Calculated properties

Within TM, Te substituting for Se in Na2H4NiSe2O10 (space group P-1) (1 in 4) (remark: doubtful: it includes the strain energy of another functional's geometry) is found to have a substitutional energy of -0.36 eV. The point defect S_N in Hf₃Zr₂C₄N (space group R3̄m) (1 in 4) was studied in MACE-MPA-0 (machine-learned potential), where its substitutional energy equals 1.29 eV. The point defect Se_Sb in Sr₂SbBr (space group R3̄m) (1 in 7) was studied in OFR2 (remark: doubtful: it includes the strain energy of another functional's geometry), where its substitutional energy equals -1.42 eV. Within DFT-PBEsol, the point defect Pd_Ir (13-fold site) in Ti₅MnIr₆ (space group Immm) (1 in 12) is found to have a substitutional energy of 0.56 eV. Within DFT-r2SCAN, the point defect Fe_Co in ZrCoNiSn (space group F4̄3m) (1 in 8) (remark: doubtful: the cells may be in different spin or electronic states, so their differences needn't come from the stated change) is found to have a substitutional energy of -1.92 eV. Within DFT-PBEsol, a vanadium-on-tin substitution in Sr₂SnO₄ (space group P4₂/ncm) (1 in 4) is found to have a substitutional energy of -2.04 eV. Within r2SCAN+D3(BJ)-ATM+SOC, the point defect Br_Te (site 2 of 2) in In₄SbTe₃ (space group I4/mmm) (1 in 12) (remark: doubtful: it includes the strain energy of another functional's geometry) is found to have a substitutional energy of -0.55 eV. Al substituting for In (site 2 of 2) in Au15AgIn4 (space group P4/mmm) (1 in 8) was studied in DFT-PBEsol, where its substitutional energy equals -0.37 eV. Within DFT-HSE06, the point defect Ge_Sb in Sc₄BiSb₂ (space group I4̄2d) (1 in 8) (remark: doubtful: it includes the strain energy of another functional's geometry) is found to have a substitutional energy of 0.26 eV. Within r2SCAN+D3(BJ)-ATM, Sb substituting for P in a sheet of AgP2VS6 (1 in 4) (remark: not the ground state) is found to have a substitutional energy of 1.54 eV. Within BLYP+D3, the point defect Al_Cd (site 2 of 2) in Ba₂Cd₂As₃ (space group C2/m) (1 in 12) (remark: doubtful: it includes the strain energy of another functional's geometry) is found to have a substitutional energy of -0.47 eV. The point defect Al_Sn in Hf₅SnSb₂ (space group C2/c) (1 in 4) was studied in PET-MAD-S 1.6 (machine-learned potential), where its substitutional energy equals -0.63 eV. The point defect Ga_Pt (next to 2 Mo, 6 Ni and 4 Pt) in MoPt₆Ni₅ (space group Cmmm) (1 in 18) was studied in BEEF-vdW (remark: doubtful: it includes the strain energy of another functional's geometry), where its substitutional energy equals -0.66 eV. Within DFT-r2SCAN, the point defect Bi_Sn in Cu₂CdSnS₃Se (space group Cm) (1 in 4) is found to have a substitutional energy of 1.23 eV. The point defect P_S (next to 3 Cr and 1 In) in CuInCr₄S₈ (space group F4̄3m) (1 in 16) was studied in DFT-PBEsol, where its substitutional energy equals 1.36 eV. Pb substituting for Ga in Ba2Mg6Ga3 (space group P31m) (1 in 9) was studied in SCAN (remark: doubtful: it includes the strain energy of another functional's geometry), where its substitutional energy equals -0.83 eV. Within DFT-PBEsol, the point defect F_C in CrHfCN (space group P4/mmm) (1 in 8) is found to have a substitutional energy of -2.97 eV. The point defect P_Si (site 3 of 5) in Ge₃Si₅ (space group P2/m) (1 in 20) was studied in SG4, where its substitutional energy equals 0.23 eV. Within DFT-PBEsol, the point defect Nb_Al (11-fold site) in Cu₂Al₃ (space group P3̄m1) (1 in 18) (remark: doubtful) is found to have a substitutional energy of 0.85 eV. Within DFT-r2SCAN, the point defect Ti_Sn in Ag₂InSnTe₄ (space group I4̄2m) (1 in 4) (remark: doubtful) is found to have a substitutional energy of -1.29 eV. The point defect Si_Al (site 2 of 2) in Ga₃Al₂P₂As₃ (space group Cm) (1 in 6) was studied in DFT-HSE06 (remark: doubtful: it includes the strain energy of another functional's geometry), where its substitutional energy equals 2.28 eV. Within DFT-r2SCAN, the point defect Hg_Li in LiVN₂ (space group I4̄2d) (1 in 8) (remark: doubtful) is found to have a substitutional energy of 3.52 eV. The point defect Co_Rh in MgRh₂NiC (space group P4/mmm) (1 in 12) was studied in DFT-PBEsol, where its substitutional energy equals 0.51 eV. Sn substituting for Al (site 1 of 2) in In2AlAs3 (space group Pm) (1 in 4) was studied in PET-OMat-S (machine-learned potential), where its substitutional energy equals 0.92 eV.